formula  space group  theory  first-step nickel uptake by weight of starting material [%]
rhombohedral tungsten carbide  R3m  r²SCAN  119.9